| Formula | Case | Functional | Highest occupied MO energy [eV] | LUMO energy level (E_LUMO, potentially a diffuse state) [eV] | Continuum solvation energy [kJ/mol] | Dipole moment about the center of mass [D] |
|---|---|---|---|---|---|---|
| Hf(C2O4)2(OH)2(H2O)²⁻ (aq) | pentagonal bipyramidal, singlet, ligand bound by 4 carboxyl O; ligand, in any protonation state: oxalate | ωB97M-V/SMD//B3LYP-D4 with no outer waters | -9.791 | 0.819 | -781.5 | 15.09 |